DFT results

We ran r²SCAN on PbSiO4 (I41/amd) and found that its electronic permittivity by r2SCAN is 4.69. When Th7In9 (Amm2) is calculated with r²SCAN, the volume is 28 Å³ per atom. We ran r²SCAN on K2NbO3(OH) (Pc) and found that its volume is 13 Å³ per atom. When Li6NiZn2Ge3 (Imm2) is calculated with r²SCAN, the width of the clear window above the lowest plasmon is 0.00 eV, the width of the hyperbolic range of photon energy is 0.00 eV, the chroma C* is 14, the lightness L* is 64, the redness a* is -6 and the yellowness b* is -13. We ran r²SCAN on TaAlB4 (P6/mmm) and found that its density is 7.90 g/cm³, its energy above competing phases is 46 meV/atom, its cohesive energy is 6.43 eV/atom and its states at Fermi level is 0.11 per eV per atom. We ran r²SCAN on BaOsB (P4/nmm) and found that its volume is 27 Å³ per atom. When Na2AgAsCl6 (R3) is calculated with HSE06, the calculated least direct gap is 3.76 eV. When Lu2B (P-3m1) is calculated with r2SCAN, from the optical spectrum, the plasma energy of the free electrons is 2.81 eV. We ran HSE06 on LiGaSi2O6 clinopyroxene (C2/c) (remark: without LO-TO splitting) and found that its highest zone-center phonon is 1122 cm⁻¹. When ordered Na0.25Li0.75F (R-3m) is calculated with derived from r2SCAN and from harmonic phonons (PBEsol), the harmonic heat capacity per volume at 298 K by PBEsol is 3.92 MJ/(m³·K). We ran r2SCAN+rVV10 on KBi(IO3)4 (P2_12_12) (remark: without LO-TO splitting) and found that its highest zone-center phonon is 801 cm⁻¹. We ran HSE06 on RbTa(BO3)2 (R-3) and found that its calculated least direct gap is 4.60 eV. We ran a calculation of effective masses (r2SCAN on HSE06's structure, without spin-orbit coupling) on LiBa2AgH6 (P4/mmm) and found that its hole mass in the lightest direction is 0.17 mₑ, its hole mass in the heaviest direction is 0.21 mₑ, its holes' distance to the next band at their edge is 1.18 eV, its electrons' least distance to the next band, among the states near their edge is 0.00 eV and its holes' least distance to the next band, among the states near their edge is 1.13 eV. When CaAu2 (I4/mmm) is calculated with isotropic Eliashberg theory in PBEsol, the superconducting temperature by isotropic Eliashberg theory is 0.0 K. We ran r2SCAN+rVV10 on CsGe2SiP3 (Pmc2_1) and found that its formation energy is -0.3 eV per atom. When InNbO2Cl2 (Amm2) is calculated with HSE06, the calculated least direct gap is 2.60 eV. We ran r2SCAN+rVV10 on TlAg2AlTe4 (I-4) and found that its density is 6.14 g/cm³, its energy above competing phases is 50 meV/atom and its cohesive energy is 3.06 eV/atom. We ran HSE06 on Ba(N3)Cl (P2_1/m) (remark: without LO-TO splitting) and found that its highest zone-center phonon is 2182 cm⁻¹. We ran full matrix elements in PBEsol, on HSE06's bands on NaLi2H3 (Immm) (carriers: holes) and found that its hole mobility from full matrix elements is 64 cm²/(V s). We ran r²SCAN on Sr2O(CO3) (Amm2) (remark: without LO-TO splitting) and found that its highest zone-center phonon is 1466 cm⁻¹. We ran PBEsol, from the optical spectrum on KCu2S2 (I4/mmm) (wavelength: 1064, thickness: 10) and found that its plasma energy of the free electrons is 2.64 eV. When GeSi3O8 (C2) is calculated with r2SCAN, for one domain at 0 K, the size of the longitudinal piezoelectric coefficient d along c is 0.0 pC/N. When YMgPt2 (Fm-3m) is calculated with r2SCAN, from the optical spectrum, the plasma energy of the free electrons is 6.94 eV. We ran GGA-PBEsol on K4Ge2SiTe6 (P1) and found that its density is 4.09 g/cm³.